Calculated properties

formula	system	theory	remark	result
amorphous In-Ga-Zn-O (In:Ga:Zn = 2:3:1)	O atom (bonded to 1 In, 1 Ga and 1 Zn; 3.02 Å from the defect) at interstitial H (charge +1; as a hydroxyl; nearest metals Zn at 2.3 Å, Zn at 2.4 Å, Ga at 2.4 Å, Ga at 2.5 Å and In at 3.0 Å)	DFT-r2SCAN	such values missed their lab check; a learned potential made the glass	oxygen-17 quadrupolar coupling C_Q 4.44 MHz; quadrupolar asymmetry parameter ηQ 0.37
amorphous indium-gallium oxide (1:5 In:Ga)	O atom (bonded to 4 Ga at 1.91 to 2.07 Å), defect-free, quenched sample 7	r2SCAN with semicore states	such values missed their lab check; a learned potential made the glass	oxygen-17 quadrupolar coupling C_Q 2.98 MHz
amorphous Ga-Zn oxide (Ga:Zn = 2:1)	O atom (of a hydroxyl; neighbours Ga at 1.92 Å (which has 4 O), Zn at 2.04 Å (4 O), Zn at 2.43 Å (5 O); H at 0.992 Å; 0.99 Å from the defect) at interstitial H (charge -1; as a hydroxyl; nearest metals Zn at 2.3 Å, Ga at 2.4 Å, Ga at 2.5 Å, Ga at 2.7 Å and Ga at 2.8 Å)	HSE06 on r2SCAN geometries	such values missed their lab check; a learned potential made the glass; metals trap two of the electrons; includes a lasting rearrangement of the glass	oxygen-17 quadrupolar coupling C_Q 6.03 MHz; quadrupolar asymmetry parameter ηQ 0.41
amorphous gallium-zinc oxide (1:2 Ga:Zn)	O atom (bonded to 1 Ga and 3 Zn at 1.85 to 2.32 Å), defect-free, quenched sample 3	LAK on r2SCAN geometries	such values missed their lab check; a learned potential made the glass	oxygen-17 quadrupolar coupling C_Q -3.21 MHz
amorphous Ga-Zn oxide (Ga:Zn = 5:1)	O atom (bonded to 2 Ga at 1.80 to 1.97 Å), defect-free, quenched sample 6	r2SCAN with semicore states	such values missed their lab check; a learned potential made the glass	oxygen-17 quadrupolar coupling C_Q 6.38 MHz
amorphous In-Zn oxide (In:Zn = 2:1)	O atom (bonded to 3 In; 3.84 Å from the defect) at interstitial H (charge -1; as H on metal; nearest metals Zn at 1.7 Å, In at 1.9 Å, In at 2.7 Å, In at 3.1 Å and In at 3.2 Å)	HSE06 on r2SCAN geometries	such values missed their lab check; a learned potential made the glass; usually not the lowest form at this charge	oxygen-17 quadrupolar coupling C_Q 5.37 MHz
amorphous gallium-zinc oxide (1:1 Ga:Zn)	O atom (bonded to 1 Ga and 3 Zn; 2.78 Å from the defect) at an O vacancy (charge +2; the missing O was bonded to 2 Ga and 2 Zn; nearest metals Ga at 1.9 Å, Zn at 2.2 Å, Zn at 2.3 Å, Ga at 3.3 Å and Zn at 3.6 Å)	HSE06 on r2SCAN geometries	such values missed their lab check; a learned potential made the glass; includes a lasting rearrangement of the glass	oxygen-17 quadrupolar coupling C_Q -4.72 MHz
amorphous indium-gallium oxide (2:1 In:Ga)	O atom (bonded to 4 In at 2.13 to 2.32 Å) (the higher in coupling of 2 such), defect-free, quenched sample 3	r2SCAN with semicore states	such values missed their lab check; a learned potential made the glass	oxygen-17 quadrupolar coupling C_Q 3.15 MHz
amorphous Ga₂O₃ (a-Ga₂O₃)	O atom (bonded to 3 Ga; 3.24 Å from the defect) at an O vacancy (charge 0; the missing O was bonded to 3 Ga; nearest metals Ga at 1.6 Å, Ga at 1.6 Å, Ga at 2.7 Å, Ga at 3.1 Å and Ga at 3.6 Å)	LAK on r2SCAN geometries	such values missed their lab check; a learned potential made the glass	oxygen-17 quadrupolar coupling C_Q 6.12 MHz
amorphous gallium-zinc oxide (1:5 Ga:Zn)	O atom (bonded to 1 Ga and 3 Zn; 3.11 Å from the defect) at an O vacancy holding one H (charge -1; as H on metal; the missing O was bonded to 1 Ga and 2 Zn; nearest metals Ga at 1.5 Å, Zn at 1.5 Å, Zn at 1.9 Å, Zn at 3.1 Å and Zn at 3.2 Å)	DFT-r2SCAN	such values missed their lab check; a learned potential made the glass; it may ionize in a larger cell; metals trap two of the electrons, and in HSE06 such forms are almost never as stable as charge +1	oxygen-17 quadrupolar coupling C_Q 1.92 MHz; quadrupolar asymmetry parameter ηQ 0.79
amorphous In-Ga oxide (In:Ga = 1:1)	O atom (bonded to 1 In and 2 Ga; 3.42 Å from the defect) at an O vacancy (charge +2; the missing O was bonded to 1 In and 2 Ga; nearest metals Ga at 2.2 Å, Ga at 2.3 Å, In at 2.5 Å, Ga at 2.8 Å and Ga at 3.6 Å)	HSE06 on r2SCAN geometries	such values missed their lab check; a learned potential made the glass	oxygen-17 quadrupolar coupling C_Q 6.07 MHz
amorphous In-Ga-Zn oxide (In:Ga:Zn = 1:4:1)	O atom (bonded to 2 Ga and 1 Zn at 1.81 to 1.95 Å), defect-free, quenched sample 8	r2SCAN with semicore states	such values missed their lab check; a learned potential made the glass	oxygen-17 quadrupolar coupling C_Q 3.90 MHz
amorphous In-Zn oxide (In:Zn = 5:1)	O atom (bonded to 4 In; to 3 In without the defect; 3.19 Å from the defect) at interstitial H (charge -1; as a hydroxyl; nearest metals In at 2.6 Å, In at 2.7 Å, In at 2.7 Å, In at 3.0 Å and In at 3.1 Å)	DFT-r2SCAN	such values missed their lab check; a learned potential made the glass; it may ionize in a larger cell; metals trap two of the electrons, and in HSE06 such forms are almost never as stable as charge +1; includes a lasting rearrangement of the glass	oxygen-17 quadrupolar coupling C_Q -1.53 MHz; quadrupolar asymmetry parameter ηQ 0.84
amorphous indium-gallium oxide (1:2 In:Ga)	O atom (bonded to 1 In and 2 Ga; to 1 In and 3 Ga without the defect; 2.74 Å from the defect) at interstitial H (charge +1; as a hydroxyl; nearest metals Ga at 2.5 Å, In at 2.6 Å, Ga at 2.6 Å, In at 2.7 Å and In at 2.9 Å)	LAK on r2SCAN geometries	such values missed their lab check; a learned potential made the glass	oxygen-17 quadrupolar coupling C_Q 4.57 MHz
amorphous In-Ga-Zn oxide (In:Ga:Zn = 3:2:1)	O atom (bonded to 2 Ga and 1 Zn; 2.64 Å from the defect) at an O vacancy holding one H (charge +1; as H on metal; the missing O was bonded to 1 Ga and 3 Zn; nearest metals Ga at 1.8 Å, Zn at 2.1 Å, Zn at 2.4 Å, Zn at 2.5 Å and In at 3.2 Å)	HSE06 on r2SCAN geometries	such values missed their lab check; a learned potential made the glass	oxygen-17 quadrupolar coupling C_Q 5.53 MHz
amorphous In-Ga-Zn-O (In:Ga:Zn = 4:1:1)	O atom (bonded to 1 In, 1 Ga and 1 Zn; 3.04 Å from the defect) at an O vacancy (charge +2; the missing O was bonded to 2 In and 1 Ga; nearest metals In at 2.3 Å, Ga at 2.6 Å, In at 2.8 Å, Zn at 3.0 Å and In at 3.8 Å)	LAK on r2SCAN geometries	such values missed their lab check; a learned potential made the glass	oxygen-17 quadrupolar coupling C_Q 4.99 MHz
amorphous InGaZnO₄ (a-InGaZnO₄)	O atom (bonded to 1 In and 2 Ga; 2.58 Å from the defect) at interstitial H (charge +1; as a hydroxyl; nearest metals Zn at 2.6 Å, In at 2.6 Å, Ga at 2.6 Å, In at 2.7 Å and Zn at 2.8 Å)	LAK on r2SCAN geometries	such values missed their lab check; a learned potential made the glass; includes a lasting rearrangement of the glass	oxygen-17 quadrupolar coupling C_Q 4.81 MHz
amorphous In-Ga-Zn oxide (In:Ga:Zn = 1:3:6)	O atom (bonded to 2 Ga and 2 Zn; 3.17 Å from the defect) at an O vacancy holding one H (charge +1; as H on metal; the missing O was bonded to 2 Ga and 1 Zn; nearest metals Ga at 1.8 Å, Ga at 1.8 Å, Zn at 2.6 Å, Zn at 3.2 Å and Ga at 3.4 Å)	DFT-r2SCAN	such values missed their lab check; a learned potential made the glass	oxygen-17 quadrupolar coupling C_Q 2.30 MHz; quadrupolar asymmetry parameter ηQ 0.62